Computed values

At the DFT (PBEsol) level, a neutral Ba self-interstitial in BaInVF6 [P3m1, trigonal] (27-atom cell) shows a net spin magnetic moment per cell of 8 Bohr magnetons and a maximum site-projected spin moment of 2.011 Bohr magnetons.
According to hybrid DFT (HSE06), a substitutional Ti impurity at the vanadium site (next to 3 F and 3 O) in V4O3F5 [Imm2, orthorhombic] (1 in 12) has a net spin magnetic moment per cell of 26 Bohr magnetons.
According to r2SCAN+D3(BJ), a substitutional Se impurity at the N site (next to 1 C) in CuC2N3 [Cmcm, orthorhombic] (1 in 24) has a net spin magnetic moment per cell of 1 Bohr magnetons and a maximum site-projected spin moment of 0.238 Bohr magnetons.
According to vdW-DF2, a neutral La vacancy defect in BaLa2RuO6 [R-3, rhombohedral] (40-atom cell) has a net spin magnetic moment per cell of 11 Bohr magnetons and a maximum site-projected spin moment of 1.901 Bohr magnetons.
According to r2SCAN+rVV10, a substitutional P impurity at the S site (next to 1 Co and 3 Cr) in Cr4CoGaS8 [F-43m, cubic] (1 in 32) has a net spin magnetic moment per cell of 57 Bohr magnetons and a maximum site-projected spin moment of 2.947 Bohr magnetons.
According to DFT (r2SCAN), a substitutional As impurity at the S site in SnS2 [I41/amd, tetragonal] (1 in 16) (remark: doubtful) has a net spin magnetic moment per cell of 0.334 Bohr magnetons and a maximum site-projected spin moment of 0.095 Bohr magnetons.
According to DFT (PBEsol), a substitutional Sr impurity at the U site in cubic Laves phase UAl2 (1 in 8) (remark: doubtful) has a net spin magnetic moment per cell of 17.32 Bohr magnetons.
According to DFT (LDA), a neutral Cu interstitial in CuN3C3H4Cl [P-1] (24-atom cell) has a net spin magnetic moment per cell of 1 Bohr magnetons and a maximum site-projected spin moment of 0.228 Bohr magnetons.
At the GAM level, a substitutional Te impurity at the Si site (site 1 of 3) in 6H-SiC [P63mc, hexagonal] (1 in 24) (remark: doubtful) shows a net spin magnetic moment per cell of 0.376 Bohr magnetons and a maximum site-projected spin moment of 0.057 Bohr magnetons.
At the r2SCAN+rVV10 level, a substitutional Cd impurity at the In site in In2MnZr2S6 [C2/m, monoclinic] (1 in 6) (remark: not the ground state) shows a net spin magnetic moment per cell of 14.07 Bohr magnetons and a maximum site-projected spin moment of 4.424 Bohr magnetons.
According to PBEsol+SOC, Mg substituting for Li in LiO [C2/m] (6.25% Mg) has a net spin magnetic moment per cell of 1 Bohr magnetons, a maximum site-projected spin moment of 0.400 Bohr magnetons and a highest atom-resolved orbital moment m_L in absolute value of 0.002 Bohr magnetons.
At the DFT (PBEsol) level, a neutral As vacancy defect (site 3 of 7) in Ga4Al4As7Sb [Cm, monoclinic] (32-atom cell) (remark: doubtful) shows a net spin magnetic moment per cell of 0.444 Bohr magnetons and a maximum site-projected spin moment of 0.075 Bohr magnetons.
At the DFT (PBEsol) level, a neutral O vacancy defect (next to 2 Nb) in Ba3MnNb2O9 [P-3m1, trigonal] (30-atom cell) (remark: doubtful: the moment doesn't fit the electron count, so bands are partly filled on this k-mesh) shows a net spin magnetic moment per cell of 8.875 Bohr magnetons and a maximum site-projected spin moment of 4.000 Bohr magnetons.
According to DFT (r2SCAN), a substitutional Nb impurity at the Sb site (site 2 of 2) in hexagonal GeSb4Te7 (1 in 16) has a net spin magnetic moment per cell of 2 Bohr magnetons and a maximum site-projected spin moment of 1.548 Bohr magnetons.
At the MS1 level, a neutral Mg vacancy in MgCdHg2Se4 [P3m1] (32-atom cell) (remark: doubtful: the moment doesn't fit the electron count, so bands are partly filled on this k-mesh) shows a net spin magnetic moment per cell of 0.800 Bohr magnetons and a maximum site-projected spin moment of 0.107 Bohr magnetons.
According to hybrid DFT (HSE06), K substituting for V in α-Sr2VO4 [I4/mmm] (1 in 5) has a net spin magnetic moment per cell of 1 Bohr magnetons and a maximum site-projected spin moment of 0.648 Bohr magnetons.
According to r2SCAN+D4, a substitutional P impurity at the Te site (next to 1 Cd and 3 Zn) in Cd2Zn2S3Te [P3m1, trigonal] (1 in 6) (remark: doubtful) has a net spin magnetic moment per cell of 0.328 Bohr magnetons and a maximum site-projected spin moment of 0.070 Bohr magnetons.
According to mBEEF, neutral Li on the Te site in Li3HTeO4 [P21/m, monoclinic] (36-atom cell) has a net spin magnetic moment per cell of 3 Bohr magnetons and a maximum site-projected spin moment of 0.882 Bohr magnetons.
At the DFT (PBEsol) level, a substitutional S impurity at the O site (5-fold site) in Sr2CrNbO6 [C2/m, monoclinic] (1 in 18) (remark: not the ground state) shows a net spin magnetic moment per cell of 9 Bohr magnetons and a maximum site-projected spin moment of 2.374 Bohr magnetons.
According to DFT (PBEsol), Na substituting for Mg in MgSc2MnO6 [R-3] (1 in 4) has a net spin magnetic moment per cell of 11 Bohr magnetons and a maximum site-projected spin moment of 2.446 Bohr magnetons.
At the rVV10 level, a neutral H interstitial in HfI4 [P-1] (30-atom cell) shows a net spin magnetic moment per cell of 1 Bohr magnetons and a maximum site-projected spin moment of 0.196 Bohr magnetons.
According to DFT (LDA), a substitutional C impurity at the O site (4-fold site) in Ca2Ga2O5 [Ima2, orthorhombic] (1 in 20) has a net spin magnetic moment per cell of 2 Bohr magnetons and a maximum site-projected spin moment of 1.245 Bohr magnetons.
At the DFT (PBEsol) level, a neutral O vacancy defect in Cs2TaOCl5 [I4mm, tetragonal] (36-atom cell) (remark: doubtful: the moment doesn't fit the electron count, so bands are partly filled on this k-mesh) shows a net spin magnetic moment per cell of 1.505 Bohr magnetons and a maximum site-projected spin moment of 0.730 Bohr magnetons.
At the DFT (r2SCAN) level, N substituting for O in Cs4RuO4 [I4/m] (1 in 16) (remark: not the ground state) shows a net spin magnetic moment per cell of 7 Bohr magnetons and a maximum site-projected spin moment of 1.152 Bohr magnetons.